Calculated properties

compound  symmetry  case  method  remark  ionization potential [eV]
NiSO  R3m  sheet, 1 layer  PBE+D2  doubtful  5.5